* barium pentatitanate (BaTi<sub>5</sub>O<sub>11</sub>) in No. 14, Zn<sub>i</sub>: the study of a defect (r2SCAN, against HSE06's band edges, with one trapped carrier's self-interaction removed) defect formation energy for a midgap Fermi level, minimized over the allowed atomic chemical potentials -2.35 eV, midgap interstitial formation energy E<sub>form</sub> relative to the elemental phase -2.35 eV
* zinc-blende InP in F-43m, Sn on P's site: the study of a defect (r2SCAN+rVV10, against HSE06's band edges) defect formation energy for a midgap Fermi level, minimized over the allowed atomic chemical potentials 1.38 eV
* As<sub>2</sub>Te<sub>2</sub>Se in No. 166, Ge<sub>Se</sub>: the study of a defect (r2SCAN+rVV10, against HSE06's band edges) defect formation energy for a midgap Fermi level, minimized over the allowed atomic chemical potentials 1.45 eV
* MgCd<sub>3</sub>Te<sub>4</sub> in No. 215, Al<sub>i</sub>: the study of a defect (r2SCAN+rVV10, against HSE06's band edges) defect formation energy for a midgap Fermi level, minimized over the allowed atomic chemical potentials 1.94 eV, midgap interstitial formation energy E<sub>form</sub> relative to the elemental phase 1.94 eV
* Mg3CdSe4 in P-43m, As on Se's site: the study of a defect (r2SCAN+rVV10, against HSE06's band edges) defect formation energy for a midgap Fermi level, minimized over the allowed atomic chemical potentials 1.54 eV
* magnesium zirconium trioxide (MgZrO<sub>3</sub>) in No. 161, Lu<sub>Zr</sub>: the study of a defect (r2SCAN, against HSE06's band edges, with one trapped carrier's self-interaction removed) defect formation energy for a midgap Fermi level, minimized over the allowed atomic chemical potentials -0.01 eV
* Al2SnO4 in Ama2, interstitial Mg: the study of a defect (r2SCAN, against HSE06's band edges, with one trapped carrier's self-interaction removed) defect formation energy for a midgap Fermi level, minimized over the allowed atomic chemical potentials 2.27 eV, midgap interstitial formation energy E<sub>form</sub> relative to the elemental phase -1.17 eV
* columbite-type stannic oxide, Co<sub>i</sub>: the study of a defect (r2SCAN, against HSE06's band edges, with one trapped carrier's self-interaction removed) defect formation energy for a midgap Fermi level, minimized over the allowed atomic chemical potentials -1.71 eV, midgap interstitial formation energy E<sub>form</sub> relative to the elemental phase -1.71 eV
* CdZnGe<sub>2</sub>P<sub>4</sub> in No. 82, Al<sub>Ge</sub>: the study of a defect (r2SCAN, against HSE06's band edges) defect formation energy for a midgap Fermi level, minimized over the allowed atomic chemical potentials 0.03 eV, mid-gap defect formation energy minimised over sites and allowed chemical potentials 0.03 eV
* CdZnSn<sub>2</sub>Sb<sub>4</sub> in No. 82, Co<sub>i</sub>: the study of a defect (r2SCAN+rVV10, against HSE06's band edges) defect formation energy for a midgap Fermi level, minimized over the allowed atomic chemical potentials 2.27 eV, midgap interstitial formation energy E<sub>form</sub> relative to the elemental phase 1.81 eV
* hexagonal gallium sesquisulfide, Co<sub>Ga</sub>: the study of a defect (r2SCAN, against HSE06's band edges) defect formation energy for a midgap Fermi level, minimized over the allowed atomic chemical potentials 0.35 eV
* zinc orthosilicate (Zn<sub>2</sub>SiO<sub>4</sub>) in No. 122, Al<sub>Si</sub>: the study of a defect (r2SCAN, against HSE06's band edges, with one trapped carrier's self-interaction removed) defect formation energy for a midgap Fermi level, minimized over the allowed atomic chemical potentials 1.48 eV
* AgIn<sub>3</sub>As<sub>2</sub>Te<sub>2</sub> in No. 115, H<sub>i</sub>: the study of a defect (r2SCAN+rVV10, against HSE06's band edges) defect formation energy for a midgap Fermi level, minimized over the allowed atomic chemical potentials 1.44 eV
* brookite (titania), N<sub>i</sub>: the study of a defect (r2SCAN, against HSE06's band edges) defect formation energy for a midgap Fermi level, minimized over the allowed atomic chemical potentials 4.89 eV, midgap interstitial formation energy E<sub>form</sub> relative to the elemental phase 3.86 eV
* pyrochlore-type scandium pyrosilicate, As<sub>i</sub>: the study of a defect (r2SCAN, against HSE06's band edges) defect formation energy for a midgap Fermi level, minimized over the allowed atomic chemical potentials 8.68 eV, midgap interstitial formation energy E<sub>form</sub> relative to the elemental phase 8.68 eV
* sinoite (disilicon dinitride oxide), Pd<sub>i</sub>: the study of a defect (r2SCAN, against HSE06's band edges) defect formation energy for a midgap Fermi level, minimized over the allowed atomic chemical potentials 3.25 eV, midgap interstitial formation energy E<sub>form</sub> relative to the elemental phase 3.01 eV
* AgMg<sub>2</sub>InTe<sub>4</sub> in No. 121, Cu<sub>In</sub>: the study of a defect (r2SCAN+rVV10, against HSE06's band edges, with one trapped carrier's self-interaction removed) defect formation energy for a midgap Fermi level, minimized over the allowed atomic chemical potentials 0.96 eV
* B8 magnesium telluride, Sb<sub>Mg</sub>: the study of a defect (r2SCAN+rVV10, against HSE06's band edges) defect formation energy for a midgap Fermi level, minimized over the allowed atomic chemical potentials 0.49 eV
* copper(I) dicyanamide (CuC<sub>2</sub>N<sub>3</sub>) in No. 63, Zn<sub>i</sub>: the study of a defect (r2SCAN+rVV10, against HSE06's band edges) defect formation energy for a midgap Fermi level, minimized over the allowed atomic chemical potentials 2.31 eV, midgap interstitial formation energy E<sub>form</sub> relative to the elemental phase 1.65 eV
* Ge<sub>2</sub>SiO<sub>6</sub> in No. 72, Si<sub>Ge</sub>: the study of a defect (r2SCAN, against HSE06's band edges, with one trapped carrier's self-interaction removed) defect formation energy for a midgap Fermi level, minimized over the allowed atomic chemical potentials -0.36 eV, mid-gap defect formation energy minimised over sites and allowed chemical potentials -0.36 eV
* MgSiO3 in Pbcn, interstitial O: the study of a defect (r2SCAN, against HSE06's band edges) defect formation energy for a midgap Fermi level, minimized over the allowed atomic chemical potentials 1.96 eV, midgap interstitial formation energy E<sub>form</sub> relative to the elemental phase 0.86 eV
* Ag<sub>2</sub>CdSnS<sub>4</sub> in No. 6, Li<sub>i</sub>: the study of a defect (r2SCAN+rVV10, against HSE06's band edges) defect formation energy for a midgap Fermi level, minimized over the allowed atomic chemical potentials 0.04 eV, midgap interstitial formation energy E<sub>form</sub> relative to the elemental phase -2.21 eV
* Ga<sub>4</sub>SbAs<sub>3</sub> in No. 215, C<sub>i</sub>: the study of a defect (r2SCAN+rVV10, against HSE06's band edges) defect formation energy for a midgap Fermi level, minimized over the allowed atomic chemical potentials 4.11 eV, midgap interstitial formation energy E<sub>form</sub> relative to the elemental phase 4.11 eV
* MgCdS2 in P-4m2, Tl on Mg's site: the study of a defect (r2SCAN, against HSE06's band edges) defect formation energy for a midgap Fermi level, minimized over the allowed atomic chemical potentials 0.27 eV